- wurtzite gallium nitride [P6_3mc], substitutional phosphorus on the nitrogen site complexed with hydrogen at an interstitial site, charge 0, spin 1/2, about Cs symmetry, nucleus: Ga with 4 N at 1.95 to 1.97 Å and 1 H at 2.22 Å, 2.22 Å from the atom with the most spin, mean of 2 alike: PBEsol on HSE06 geometries (remark: this charge is never the stable one) quadrupole coupling eQVzz/h of ⁶⁹Ga 4.24 MHz, net spin on the atom (in its Voronoi cell) 0.011 electrons
- beta-gallium oxide [C2/m], substitutional carbon on the oxygen site, charge +3, spin 1/2, on the O site with 3 Ga at a mean 1.91 Å, about C1 symmetry, nucleus: Ga with 5 O at 1.90 to 2.01 Å, 3.41 Å from the atom with the most spin: DFT-HSE06 (remark: this charge is never the stable one) quadrupole coupling eQVzz/h of ⁶⁹Ga 31.1 MHz, field-gradient asymmetry η 0.16, net spin on the atom (in its Voronoi cell) 0.005 electrons, net s spin on the atom (in its PAW sphere) 0.001 electrons, net p spin on the atom (in its PAW sphere) 0.002 electrons, net d spin on the atom (in its PAW sphere) 0.001 electrons